Simulation summary

MgFeIr4Ga2 in P4/mmm was studied in r2SCAN, where its elastic constant (C11) equals 395 GPa, its elastic constant (C12) equals 135 GPa, its elastic constant (C13) equals 168 GPa, its elastic constant (C33) equals 349 GPa, its elastic constant (C44) equals 131 GPa and its elastic constant (C66) equals 89.3 GPa.
Within r2SCAN+rVV10, ScPS4 in P-1 is found to have an electron mass within layers of 0.93 m_e, an electron density of states mass of 2.2 m_e, an effective density of conduction states at 300 K of 8e+19 per cm³, a distance to the next conduction band of 0.52 eV, a hole mass of 1.5 m_e and a hole mass within layers of 1.6 m_e.